Simulation summary

Compound & Space group & Case & Method & Result \\
\hline
Sb2 Si1 Zn1 & I4̄2d & Fe_Zn center, at the allowed chemical potentials that minimize its formation energy & r2SCAN+rVV10 with HSE06 band edges & formation energy with Fermi level in mid gap 1.96 eV \\
ordered BaZr₀.₅Ti₀.₅O₃ & Fm3̄m & Vac_Ba center, at the allowed chemical potentials that minimize its formation energy & r2SCAN with HSE06 band edges & formation energy with Fermi level at valence band top (charge +2) 3.04 eV; formation energy with Fermi level at valence band top (charge +1) 3.48 eV; formation energy with Fermi level at valence band top (charge -2) 5.11 eV \\